Computed values

- Pt3TeSe5 [P3m1], neutral Pt vacancy (V_{Pt}) (site 2 of 3), 36 atoms/cell: PBE+D3(BJ) mean density of states in a window of roughly ±0.4 eV centred on EF 0.332 states/eV per atom
- MnFePtCo [P4mm], (110) surface, 6.1 Å film: DFT (r2SCAN) work function φ 4.75 eV
- ZrTiN2 [R-3m], Pb-on-Ti substitution (Pb_{Ti}), substitution level 1/7: DFT (PBE) (remark: doubtful: it includes the strain energy of another functional's geometry) substitutional energy 7.92 eV
- GaN (gallium nitride) [R-3m], (11-20) facet, 6.3 Å thick film: DFT-LDA ionization potential (IP) 4.55 eV [experimental value: GaN (P63mc): ionisation energy = 7.5 eV (p-type; sum of electron affinity and band gap)]
- vacancy-ordered double perovskite rubidium hexachlorostannate [Fm-3m]: DFT (PBEsol) formation energy from the elements -1.55 eV atom⁻¹ [experimental value: formation enthalpy = -1529 kJ/mol, or -1.761 eV/atom (single crystal, 298 K)]
- ZrHfO4(1 0 0) surface [I-4m2], 8.1 Å thick film: HSE06@PBE CBM depth below vacuum 2.09 eV
- Li2TaNbO6 [R3]: WC formation energy from the elements -2.85 eV atom⁻¹
- InGa3Se4 [Cm]: PBE+D3 (remark: doubtful: it includes the strain energy of another functional's geometry) formation energy from the elements -0.58 eV atom⁻¹
- B2 iron rhodium(1 1 0) surface [Pm-3m], 10.5 Å thick film: DFT (PBEsol) surface energy per unit area 2.27 J/m²
- Au (gold), slab model of the (110) surface, ca. 9 Å thick, outermost gold exchanged for silver: rSCAN work function φ 4.29 eV
- CoCuTe4(0 0 1) surface [P21/c], 9.5 Å thick film: DFT (PBE) mean density of states in a window of roughly ±0.2 eV centred on EF 0.670 states/eV per atom
- Sn3SiGeC3(11-20) surface [R3m], 3.6 Å thick film: hybrid DFT (HSE06) CBM depth below vacuum 4.12 eV
- Ba2LaTaO6 [R-3], N substituting for O, 16.7% N: DFT (PBE) net magnetic moment of the simulation cell (spin only) 1 Bohr magnetons, maximum atom-resolved spin moment 0.598 Bohr magnetons
- Nb2CN [R-3m], neutral Nb vacancy (V_{Nb}), 28 atoms/cell: r²SCAN+SOC mean density of states in a window of roughly ±0.4 eV centred on EF 0.314 states/eV per atom
- HfO2 (hafnium oxide) [P42/nmc]: DFT (PBE) calculated widest band gap in the vicinity of the Fermi level 4.672 eV, calculated gap between the highest occupied and lowest unoccupied levels 4.672 eV [experimental value: HfO2 (phase not stated): band gap = 5.5 eV (approximate)]
- rock-salt MgS [Fm-3m], (001) surface, 13.1 Å film: PW91 (remark: doubtful: it includes the strain energy of another functional's geometry) surface energy per unit area 0.40 J/m²